{"compound": "monoclinic HfO2", "space_group": "P21/c", "system": "Co on Hf's site, charge +1, spin 1, about C1 symmetry, nucleus: O with 1 Co at 1.89 Å and 3 Hf at 2.18 to 2.30 Å, 1.89 Å from the atom with the most spin", "method": "r²SCAN on HSE06 geometries", "remark": "a lower, rearranged state exists; the ground state is unsure", "quadrupole coupling eQVzz/h of ¹⁷O [MHz]": -6.12, "net spin on the atom (in its Voronoi cell) [electrons]": -0.024}